Formula & System & Method & Remark & Result \\
\hline
SiOCH model surface of methylated a-SiO₂ (2.8 Si-CH₃/nm², 1.4 OH/nm²) & reaction O-H* + SiH2(NEt2)2 → O-SiH2(NEt2)* + HNEt2 (SiH2(NEt2)2 = bis(diethylamino)silane), 1.45 nm² surface unit cell, gas-phase pressure of 10 Pa & transition-state theory on r²SCAN+rVV10 & this method missed its lab check on sticking probabilities; a higher saddle may lie on the way; one patch of a glass that a learned potential made; the slab may have a lower form & log10(net TOF / s⁻¹) at 150 °C, without competing reactions 2.2; log10(net TOF / s⁻¹) at 250 °C, without competing reactions 1.1; log10(net TOF / s⁻¹) at 350 °C, without competing reactions 0.4; log10(net TOF / s⁻¹) at 450 °C, without competing reactions -0.2 \\
amorphous Si3N4 with 4.3 NH2 and 4.3 NH per nm² & reaction [C2H3O2]* + HfCp(NMe2)3 → NMe2* + [C2H3O2]Hf(C5H5)(NMe2)2 (HfCp(NMe2)3 = (cyclopentadienyl)tris(dimethylamido)hafnium) at a full inhibitor layer of acetic acid (bound by AcOH + NH2* → C2H3O2* + NH3; 4.3 per nm²), 1.16 nm² cell, gas at 10 Pa & transition-state theory on rev-vdW-DF2//r²SCAN+rVV10 & not checked against measurements; a higher saddle may lie on the way; its edge-sharing tetrahedra may be unusually reactive; one patch of a glass that a learned potential made; the slab has a lower form; with estimated vibrations & log10(net TOF / s⁻¹) at 150 °C, without competing reactions -37.6; log10(net TOF / s⁻¹) at 250 °C, without competing reactions -31.2; log10(net TOF / s⁻¹) at 350 °C, without competing reactions -26.9 \\
clean ruthenium (0001) surface & reaction HfCl4 → HfCl4* (between the inhibitors) at a full inhibitor layer of ethanol (bound by EtOH → C2H5O* + ½ H2; 5.7 per nm²), 1.57 nm² surface unit cell, gas-phase pressure of 10 Pa & transition-state theory on optB88-vdW//r²SCAN+rVV10 & not checked against measurements; from a constrained structure, not a true saddle; the inhibitors move aside, over an unknown barrier; the top may be a constrained point on the way into the layer; with estimated vibrations & log10(net TOF / s⁻¹) at 150 °C, without competing reactions 0.6; log10(net TOF / s⁻¹) at 250 °C, without competing reactions 0.3; log10(net TOF / s⁻¹) at 350 °C, without competing reactions -0.2 \\
amorphous Ta₂O₅ surface bearing 4.7 OH groups per nm² & reaction C5H7O2* + H2O → Hacac + OH* at a full inhibitor layer of acetylacetone (enol) (bound by Hacac + OH* → C5H7O2* + H2O; 3.1 per nm²), 1.27 nm² surface unit cell, gas-phase pressure of 10 Pa & transition-state theory on optB88-vdW//r²SCAN+rVV10 & r2SCAN+rVV10 missed its lab check on layers' densities and losses; one patch of a glass that a learned potential made; the loss may only thin the layer; the slab has a lower form; the top comes before the co-reactant splits; with estimated vibrations & log10(net TOF / s⁻¹) at 150 °C, without competing reactions -5.9; log10(net TOF / s⁻¹) at 250 °C, without competing reactions -3.3; log10(net TOF / s⁻¹) at 350 °C, without competing reactions -1.6; log10(net TOF / s⁻¹) at 450 °C, without competing reactions -0.3 \\
clean tungsten (110) surface & reaction [C2H5O]* + Ru(EtCp)2 → EtCp* + [C2H5O]Ru(EtCp) (Ru(EtCp)2 = bis(ethylcyclopentadienyl)ruthenium) at a full inhibitor layer of ethanol (bound by EtOH → C2H5O* + ½ H2; 6.7 per nm²), less one molecule per cell,, 1.48 nm² surface unit cell, gas-phase pressure of 10 Pa & transition-state theory on r²SCAN+rVV10 & not checked against measurements; an inhibitor lifts off the surface, over an unknown barrier; from a constrained structure, not a true saddle; includes a rearrangement of the surface; the final products' energy is unknown; the reference layer relaxed to a lower form; the top may be a constrained point on the way into the layer; with estimated vibrations & log10(net TOF / s⁻¹) at 150 °C, without competing reactions -29.8; log10(net TOF / s⁻¹) at 250 °C, without competing reactions -24.5; log10(net TOF / s⁻¹) at 350 °C, without competing reactions -20.8 \\
amorphous HfO2 with 6.7 OH per nm² & reaction O-[C5H13O2Si]* + Hf(OtBu)4 → O-Hf(OtBu)3* + [C5H13O2Si]OtBu* (Hf(OtBu)4 = tetrakis(tert-butoxo)hafnium) at a full inhibitor layer of trimethoxy(propyl)silane (bound by Si(nPr)(OMe)3 + H* → SiC5H13O2* + CH4O; 2.5 per nm²), less one molecule per cell,, 1.19 nm² cell, gas at 10 Pa & transition-state theory on ωB97M-V//r²SCAN+rVV10 & not checked against measurements; an unconfirmed saddle; crowded by its periodic images; one patch of a glass that a learned potential made; the product can fall back, so it assumes a further step that takes 1 s; with estimated vibrations & log10(net TOF / s⁻¹) at 150 °C, without competing reactions -19.8; log10(net TOF / s⁻¹) at 250 °C, without competing reactions -20.1; log10(net TOF / s⁻¹) at 350 °C, without competing reactions -20.3 \\
bare Mo(110) & reaction Mo(MeCp)(CO)2(NO) → O* + C8H7MoNO2* (Mo(MeCp)(CO)2(NO) = dicarbonyl(methylcyclopentadienyl)(nitrosyl)molybdenum) at a full inhibitor layer of bis(dimethylamino)dimethylsilane (bound by SiMe2(NMe2)2 → SiC6H17N2* + ½ H2; 2.0 per nm²), less one molecule per cell,, 1.54 nm² cell, gas at 10 Pa & transition-state theory on optB88-vdW//r²SCAN+rVV10 & not checked against measurements; from a constrained structure, not a true saddle; with estimated vibrations & log10(net TOF / s⁻¹) at 150 °C, without competing reactions 4.2; log10(net TOF / s⁻¹) at 250 °C, without competing reactions 4.2; log10(net TOF / s⁻¹) at 350 °C, without competing reactions 4.1 \\
amorphous InGaZnO₄ surface bearing 6.9 OH groups per nm² & reaction [C4H9S]* + Ru(EtCp)2 → EtCp* + [C4H9S]Ru(EtCp) (Ru(EtCp)2 = bis(ethylcyclopentadienyl)ruthenium) at a full inhibitor layer of butanethiol (bound by BuSH + OH* → C4H9S* + H2O; 5.2 per nm²), less one molecule per cell,, 1.16 nm² surface unit cell, gas-phase pressure of 10 Pa & transition-state theory on r²SCAN+rVV10 & not checked against measurements; a lower path may exist; from a constrained structure, not a true saddle; one patch of a glass that a learned potential made; the final products' energy is unknown; the slab has a lower form; with estimated vibrations & log10(net TOF / s⁻¹) at 150 °C, without competing reactions -47.9; log10(net TOF / s⁻¹) at 250 °C, without competing reactions -39.1; log10(net TOF / s⁻¹) at 350 °C, without competing reactions -33.1 \\
amorphous Al2O3 with 7.2 OH per nm² & reaction C5HF6O2* + H2 → Hhfac + H* at a full inhibitor layer of hexafluoroacetylacetone (enol) (bound by Hhfac + OH* → C5HO2F6* + H2O; 2.7 per nm²), 1.11 nm² cell, gas at 10 Pa & transition-state theory on ωB97M-V//r²SCAN+rVV10 & r2SCAN+rVV10 missed its lab check on layers' densities and losses; one patch of a glass that a learned potential made; the loss may only thin the layer; the slab has a lower form & log10(net TOF / s⁻¹) at 150 °C, without competing reactions -20.3; log10(net TOF / s⁻¹) at 250 °C, without competing reactions -15.8; log10(net TOF / s⁻¹) at 350 °C, without competing reactions -12.8; log10(net TOF / s⁻¹) at 450 °C, without competing reactions -10.7 \\
clean copper (111) surface & reaction [C2H3O2]* + HfI4 → I* + [C2H3O2]HfI3* at a full inhibitor layer of acetic acid (bound by AcOH → C2H3O2* + ½ H2; 6.7 per nm²), 1.48 nm² surface unit cell, gas-phase pressure of 10 Pa & transition-state theory on optB88-vdW//r²SCAN+rVV10 & not checked against measurements; a product has no bond to the surface, and might desorb; the product can fall back, so it assumes a further step that takes 1 s; the top may be a constrained point on the way into the layer; with estimated vibrations & log10(net TOF / s⁻¹) at 150 °C, without competing reactions 1.2; log10(net TOF / s⁻¹) at 250 °C, without competing reactions 0.9; log10(net TOF / s⁻¹) at 350 °C, without competing reactions -0.4 \\
clean TiN(100) & reaction Ru(dmbd)(CO)3 → Ru(dmbd)(CO)2* + CO* (Ru(dmbd)(CO)3 = tricarbonyl(2,3-dimethylbutadiene)ruthenium) at a full inhibitor layer of butylphosphonic acid (bound by BuPO3H2 → PC4H10O3* + ½ H2; 5.6 per nm²), less one molecule per cell,, 1.78 nm² surface unit cell, gas-phase pressure of 10 Pa & transition-state theory on rev-vdW-DF2//r²SCAN+rVV10 & not checked against measurements; from a constrained structure, not a true saddle; its electronic state is in doubt; the final products' energy is unknown; with estimated vibrations & log10(net TOF / s⁻¹) at 150 °C, without competing reactions -55.6; log10(net TOF / s⁻¹) at 250 °C, without competing reactions -45.5; log10(net TOF / s⁻¹) at 350 °C, without competing reactions -38.6 \\
amorphous WO₃ with 4.1 OH/nm² (model of the native oxide on W) & reaction MoCl5 → MoCl4* + Cl* at a full inhibitor layer of bis(dimethylamino)dimethylsilane (bound by SiMe2(NMe2)2 + 2 H* → SiC4H13N* + C2H7N; 2.0 per nm²), 1.46 nm² surface unit cell, gas-phase pressure of 10 Pa & transition-state theory on rev-vdW-DF2//r²SCAN+rVV10 & not checked against measurements; a product has no bond to the surface, and might desorb; from a constrained structure, not a true saddle; one patch of a glass that a learned potential made; other bonds change too; the product can fall back, so it assumes a further step that takes 1 s; the reference layer relaxed to a lower form; with estimated vibrations & log10(net TOF / s⁻¹) at 250 °C, without competing reactions -4.3; log10(net TOF / s⁻¹) at 400 °C, without competing reactions -6.4; log10(net TOF / s⁻¹) at 550 °C, without competing reactions -7.6 \\